Calculated properties

At the r2SCAN+rVV10 level, C16H14Ag4I5N [Pc] shows an electrons per atom (filled shells, Ag 4d) of 9.9, a band centre from the valence band top (filled shells, Ag 4d) of -3.00 eV, an electrons per atom (filled shells, C 2p) of 2.7, a band centre from the valence band top (filled shells, C 2p) of -5.60 eV, an electrons per atom (filled shells, N 2p) of 2.6 and a band centre from the valence band top (filled shells, N 2p) of -7.00 eV.

At the r2SCAN+rVV10 level, Cs2CuMnSe4 (cesium copper manganese selenide) [Fddd] shows an electrons per atom (filled shells, Se 4p) of 4.8 and a band centre from the Fermi level (filled shells, Se 4p) of -2.62 eV.

According to r2SCAN, Sr2Ag4In3Sn [P-4m2] has an electrons per atom (filled shells, Sn 5s) of 1.6, a band centre from the Fermi level (filled shells, Sn 5s) of -7.26 eV, an electrons per atom (filled shells, Sn 5p) of 3.1 and a band centre from the Fermi level (filled shells, Sn 5p) of -2.60 eV.

According to r2SCAN+rVV10, Cs6SF4 [Cmcm] has an electrons per atom (filled shells, Cs 5p) of 5.9, a band centre from the valence band top (filled shells, Cs 5p) of -8.60 eV, an electrons per atom (filled shells, S 3p) of 5.4, a band centre from the valence band top (filled shells, S 3p) of -0.38 eV, an electrons per atom (filled shells, F 2p) of 5.8 and a band centre from the valence band top (filled shells, F 2p) of -3.75 eV.

According to r2SCAN, intermetallic YZrRhCu [F-43m] has an electrons per atom (filled shells, Cu 3d) of 9.7 and a band centre from the Fermi level (filled shells, Cu 3d) of -3.33 eV.

At the r2SCAN level, ScRhCuZn [I-4m2] shows an electrons per atom (filled shells, Sc 3d) of 2.0, a band centre from the Fermi level (filled shells, Sc 3d) of -2.53 eV, an electrons per atom (filled shells, Rh 4d) of 8.6, a band centre from the Fermi level (filled shells, Rh 4d) of -2.59 eV, an electrons per atom (filled shells, Cu 3d) of 9.7 and a band centre from the Fermi level (filled shells, Cu 3d) of -3.53 eV.

At the r2SCAN+rVV10 level, Rb8Sb2Se [Immm] shows an electrons per atom (filled shells, Se 4p) of 5.4 and a band centre from the valence band top (filled shells, Se 4p) of -1.93 eV.

According to r2SCAN, La2Pt4In3Ge (lanthanum platinum indium germanide) [P-4m2] has an electrons per atom (filled shells, Ge 4p) of 2.8 and a band centre from the Fermi level (filled shells, Ge 4p) of -3.25 eV.

At the r2SCAN+rVV10 level, C16H15NO [P1] shows an electrons per atom (filled shells, C 2p) of 2.8, a band centre from the valence band top (filled shells, C 2p) of -4.67 eV, an electrons per atom (filled shells, H 1s) of 0.7, a band centre from the valence band top (filled shells, H 1s) of -5.40 eV, an electrons per atom (filled shells, O 2p) of 4.7 and a band centre from the valence band top (filled shells, O 2p) of -2.99 eV.

According to r2SCAN+U+rVV10, NaFe2Cl6 (sodium iron chloride) [C2] has an electrons per atom (filled shells, Fe 3d) of 6.0, a band centre from the valence band top (filled shells, Fe 3d) of -4.87 eV, an electrons per atom (filled shells, Cl 3p) of 5.6 and a band centre from the valence band top (filled shells, Cl 3p) of -2.58 eV.

At the r2SCAN+rVV10 level, Sr2InSbS5 [Cmc21] shows an electrons per atom (filled shells, S 3p) of 4.9 and a band centre from the valence band top (filled shells, S 3p) of -2.61 eV.

At the r2SCAN+rVV10 level, ZrInBi2 [P4/mmm] shows an electrons per atom (filled shells, Zr 4d) of 3.2, a band centre from the Fermi level (filled shells, Zr 4d) of -1.90 eV, an electrons per atom (filled shells, In 5s) of 1.4, a band centre from the Fermi level (filled shells, In 5s) of -5.04 eV, an electrons per atom (filled shells, In 5p) of 1.7 and an electrons per atom (filled shells, Bi 6s) of 1.7.